amorphous H48C26Si16O10 at 2.083 g/cm³; r2SCAN+rVV10 (remark: a learned potential made the glass); Young's modulus 93.9 GPa; mean bond length 1.754 angstrom; per-atom formation energy -0.493 eV atom⁻¹; mean normal stress (positive in compression) 7.4 GPa
non-crystalline Ta₀.₆Ti₀.₄O₂.₃; DFT (r2SCAN) (remark: a learned potential made the glass); εs 23.8
non-crystalline Ge₀.₃₈As₀.₁₂Sb₀.₁₆Te₀.₃₄; r2SCAN with HSE06's shift (remark: a learned potential made the glass); n at 1550 nm 4.962
non-crystalline Zn₀.₅₆Ge₀.₂₄W₀.₂O₁.₆₄; r2SCAN with HSE06's shift (remark: a learned potential made the glass); computed Eg (Tauc) 3.98 eV; n at 633 nm 1.936
non-crystalline Ta₀.₈₃Al₀.₁₇O₂.₃₃; r2SCAN+rVV10 (remark: a learned potential made the glass); density 6.959 g/cm^3; Young's modulus 87.1 GPa; average cation CN 5.40; mean bond length 1.931 angstrom; per-atom formation energy -3.04 eV atom⁻¹
a-Co₀.₅₈Fe₀.₂₄B₀.₁₈; DFT (r2SCAN) (remark: a learned potential made the glass); density 8.093 g/cm^3; mean coordination number 12.3; mean bond length 2.441 angstrom; per-atom formation energy 0.0211 eV atom⁻¹
amorphous La50Pb19Hf17Bi14 oxide; r2SCAN with HSE06's shift (remark: a learned potential made the glass); computed Eg (Tauc) 3.42 eV; n at 633 nm 2.212
amorphous Sr50Si26Al24 oxide; hybrid DFT (HSE06) (remark: a learned potential made the glass); computed bandgap energy with band tails included 5.09 eV